Crystal & Symmetry & System & Theory & Result \\
\hline
ordered Na$_{0.75}$Li$_{1.25}$S & Pm & - & r2SCAN+D3(BJ)-ATM & electron effective mass 0.40 electron masses \\
CsRb3H4Se4 & P1 & -3% uniaxial strain along [100], other dimensions held & r2SCAN+D3(BJ)-ATM & theoretical smallest direct gap 3.170 eV \\
Ir2NiGa & P4/mmm & - & r2SCAN & elastic constant C13 241.5 GPa; elastic constant C33 338.6 GPa; elastic constant C44 173.5 GPa; Poisson's ratio (Hill average) 0.340; longitudinal speed of sound in a polycrystal 4.978 km/s; transverse speed of sound in a polycrystal 2.451 km/s \\
GaAsO$_3$ & R3m & - & LDA & hole mass (harmonic mean over directions) 1.529 m_e; shear modulus (Hill average) 22.60 GPa; Young's modulus (Hill average) 63.48 GPa; elastic constant C11 239.1 GPa; elastic constant C12 139.0 GPa \\